When the reaction Al(CH3)2* → AlCH3* + CH3* (decomposition of an adsorbed fragment; the group's CH3 moves to a surface In atom that is bonded to its site, and its Al atom bonds to a surface P atom that is two bonds from its site) at two bonded surface atoms (In-CH3 and P-Al(CH3)2) on otherwise clean InP(110) (1.47 nm² cell) is calculated with rev-vdW-DF2//r²SCAN+rVV10 (remark: not checked against measurements; the initial surface has a lower form; the surface rearranged as it relaxed), the reaction energy is 0.25 eV.
We ran rev-vdW-DF2//r²SCAN+rVV10 on the reaction H2Se(g) → SeH* + H* (dissociative adsorption; SeH goes to the Si adatom and H to the Si rest atom) at an adatom and the nearest rest atom (bare Si and bare Si) on clean Si(111)-(2×2) adatom reconstruction (surface cell area 1.54 nm²) (remark: not checked against measurements) and found that its reaction energy relative to the separated reactants is -2.18 eV.
When the formation of Al(CH₃CH(CH₂)CH₃)2Cl* and RuCl₃* from Al(CH₃CH(CH₂)CH₃)2* and RuCl₄* on the Al/Ru termination of RuAl(110) is calculated with rev-vdW-DF2 (remark: this method puts whole depositions too far uphill), the reaction energy for separately adsorbed reactants and products is 0.15 eV.
When the reaction F* + H* → HF(g) (recombinative desorption) at the two atoms of one dimer (Ge-F and Ge-H) on otherwise Cl-covered Ge(001)-2×1 (2.56 nm² cell) is calculated with HSE06-D3(BJ)//r²SCAN+rVV10 (remark: not checked against measurements), the energy of reaction to the separated products is 1.44 eV, the reaction energy ΔE before by-product desorption, products adsorbed is 0.92 eV and the E_des of the gaseous product is 0.52 eV.
When ring-opening reaction of cyclo[CCCHCCH(O)CH]* to adsorbed CHCCCHCCHO over Ir(100) is calculated with optB88-vdW//rev-vdW-DF2 (remark: not checked against measurements), the reaction energy for separately adsorbed reactants and products is -1.74 eV.
We ran optB88-vdW//rev-vdW-DF2 on the reaction HI* → H* + I* on Rh(111) precovered with 1.9 (EtCp) per nm² (1.57 nm² cell) (remark: not checked against measurements) and found that its reaction energy for separately adsorbed reactants and products is -2.02 eV.
When the reaction Al-O + HCl → Al-Cl + H-O of one molecule with one Al-O bond in amorphous Zr2Al2O7 (at one 1.83 Å bond picked for a low product, with the attacked Al bonded to 5 O, and the leaving O to 2 Al and 1 Zr at angles of 111° and 127° to the bond) is calculated with rev-vdW-DF2 on r²SCAN+rVV10 geometries (remark: the same calculation in r2SCAN+rVV10 missed its lab check on reaction energies; a learned potential made the glass; other bonds change too; the search is unsure in glasses with a metal; the molecule splits at another bond first; the attacked bond doesn't fully break), the reaction energy ΔE referenced to the isolated molecule and the bare glass, negative if favorable is 0.15 eV.
When the decomposition of surface-bound CH₂NC to surface-bound CH₂ and CN on silicon-terminated Mo₅Si₃(110) is calculated with optB88-vdW//rev-vdW-DF2 (remark: not checked against measurements), the reaction energy for separately adsorbed reactants and products is -0.51 eV.
When the reaction Mo((CH3)3CN)2(N(CH3)2)2(NH3)* → Mo((CH3)3CN)2(N(CH3)2)2(NH2)* + H* on Mo/N-terminated β-Mo2N(001) is calculated with rev-vdW-DF2 (remark: this method puts whole depositions too far uphill; the program warned about an electronic state), the reaction energy for separately adsorbed reactants and products is 0.04 eV.
When the reaction Al(Me-amd)I* → Al(Me-amd)* + I* on Al/Cu-terminated η2-CuAl(001) (axes b < c < a) (Me-amd: N,N'-dimethylacetamidinate) is calculated with optB88-vdW//rev-vdW-DF2 (remark: this method puts whole depositions too far uphill), the reaction energy for separately adsorbed reactants and products is 0.59 eV.
When SiBr₃I* dissociation to SiBr₂I* + Br* over Si-terminated HfSi(210) (lattice constants b < c < a) is calculated with rev-vdW-DF2 (remark: not checked against measurements; an adsorbate has partly split; a pose with a barely broken bond is lower), the reaction energy for separately adsorbed reactants and products is -1.02 eV.
We ran HSE06-D3(BJ)//r²SCAN+rVV10 on the ligand transfer F* + HCOOH → HCOO* + HF, which hands HCOO to a top Hf atom (originally bonded to 6 F) on (100) surface of HfF₄ (surface unit cell of 1.52 nm²) (remark: not checked against measurements; the product has a lower form) and found that its energy of reaction between the separated reactants and the separated products is 0.11 eV and its desorption energy (E_des) of the gas-phase product is 1.01 eV.
When the Ni(111) surface reaction step NiCl₂(s) + Si(CH₃)₃(s) → NiCl(s) + SiCl(CH₃)₃(s), with (s) denoting an adsorbed surface species is calculated with rev-vdW-DF2 (remark: this method puts whole depositions too far uphill), the reaction energy for separately adsorbed reactants and products is 0.88 eV.
When the reaction O-H* + O-Ti(OiPr)3* → (O)2Ti(OiPr)2* + iPrOH (later ligand exchange; following O-H* + Ti(OiPr)4 → O-Ti(OiPr)3* + iPrOH; the grafted Ti is bonded to two O and one OH of the surface) on amorphous Ta₂O₅ with an areal OH density of 4.7 groups/nm² (surface cell area 1.27 nm²) is calculated with r²SCAN+rVV10 (remark: not checked against measurements; one patch of a glass that a learned potential made; the initial surface has a lower form), the energy of reaction to the separated products is 1.79 eV, the ΔE_rxn (separated products, best site found) is 0.91 eV and the reaction energy ΔE before by-product desorption, products adsorbed is -0.07 eV.
We ran r²SCAN+rVV10//rev-vdW-DF2 on the reaction Hf(cyclo[CCHCHCHCH])(NH)Cl* → Hf(cyclo[CCHCHCHCH])Cl* + NH* on Hf/N-terminated HfN(100) (remark: this method puts whole depositions too far uphill) and found that its reaction energy for separately adsorbed reactants and products is 1.64 eV.
We ran r²SCAN+rVV10 on the etch step (*N)2(*NH)SiF + HF(g) + H2O(g) → (*N)(*NH)SiF2 + *NH + H2O(g) (HF breaking the Si-N back bond (to *N), with H2O as the proton's relay) on non-crystalline Si₃N₄ with areal densities of 4.3 fluorine atoms/nm² and 4.3 NH groups/nm² (fourfold-coordinated Si, initially 1.59 Å from F and 1.69/1.80/1.84 Å from its N neighbors, 1.80 Å bond dissociates, 1.16 nm² simulation cell) (remark: not checked against measurements; its edge-sharing tetrahedra may be unusually reactive; one patch of a glass that a learned potential made; one site of one small amorphous model; the surface is metastable, as it has a lower form) and found that its adsorbed product complex energy with respect to the isolated reactants is -0.92 eV.
We ran optB88-vdW//rev-vdW-DF2 on the dissociation CoCl* → Co* + Cl* on Co/Si-terminated CoSi₂(110) (remark: this method puts whole depositions too far uphill) and found that its reaction energy for separately adsorbed reactants and products is -0.54 eV.
When the reaction NiCp(NO)* → Ni(NO)* + (Cp)* on Al-terminated NiAl(100) is calculated with optB88-vdW//rev-vdW-DF2 (remark: this method puts whole depositions too far uphill; an adsorbate's ring lies on the surface, and has nearly left its metal), the reaction energy for separately adsorbed reactants and products is -0.25 eV.
When the ligand transfer O* + NbCl5 → O-NbCl4* + Cl*, which hands Cl to a top In atom (originally bonded to 5 O) on clean In₂O₃(111), bixbyite (D5_3) structure (surface unit cell of 1.78 nm²) is calculated with RPBE//r²SCAN+rVV10 (remark: not checked against measurements; a halogen has also taken the site of a surface O), the product energy relative to the isolated reactants, at the most favourable site found is -1.81 eV.
We ran rev-vdW-DF2 on the reaction RuO(cymene)* → Ru(cymene)* + O* on Ru(10-11) (cymene: p-cymene) (remark: this method puts whole depositions too far uphill; an adsorbate's ring lies on the surface, and has nearly left its metal) and found that its reaction energy for separately adsorbed reactants and products is -0.36 eV.
When *SiHN(CH₃)₂ → *SiN(CH₃)₂ + *H on the Si/Ti-terminated Ti₅Si₃(0001) facet is calculated with optB88-vdW//rev-vdW-DF2 (remark: not checked against measurements; the program warned about an electronic state), the reaction energy for separately adsorbed reactants and products is -0.60 eV.
We ran rev-vdW-DF2 on r²SCAN+rVV10 geometries on the reaction B-N + HBr → B-Br + H-N of one molecule with one B-N bond in amorphous SiBCN with 8% H (modelled as Si28B24N54C8H10) (lowest found in a search over such bonds) (remark: the same calculation in r2SCAN+rVV10 missed its lab check on reaction energies; the glass is a bond-switching model; this glass's gap and easiest reactions may be those of defects; the attacked bond doesn't fully break) and found that its reaction energy ΔE referenced to the isolated molecule and the bare glass, negative if favorable is -1.86 eV.
When the reaction CH₄* → CH₃* + H* on Si-terminated NiSi₂(111) precovered with 5.2 CH₃ per nm² (1.15 nm² surface supercell) is calculated with r²SCAN+rVV10//rev-vdW-DF2 (remark: not checked against measurements), the reaction energy for separately adsorbed reactants and products is -0.29 eV.
We ran HSE06-D3(BJ)//r²SCAN+rVV10 on the reaction CH3* → CH2* + H* (decomposition of an adsorbed fragment; the group's H moves to a surface C atom that is bonded to its site) at two bonded surface atoms (C-CH3 and bare C) on otherwise H-terminated diamond(110) (1.07 nm² surface cell) (remark: not checked against measurements) and found that its reaction energy is -0.02 eV.